First-principles data

| Compound | Case | Theory | Remark | ΔE_ads, reactive, from the gas phase (exothermic < 0) [eV] |
|---|---|---|---|---|
| Cl2/α-cristobalite SiO2(101), surface groups: 2.4 OSiMe3 nm⁻² + 2.4 OH nm⁻² | coverage 0.61 per nm², reacted: split into CH3Cl (with CH3 from the surface, unbound) and Cl (on Si), 1 Cl-Cl bond opened | RPBE-D3//r2SCAN+rVV10 | not checked against measurements; one of several forms of this termination; other products may be lower | -2.49 |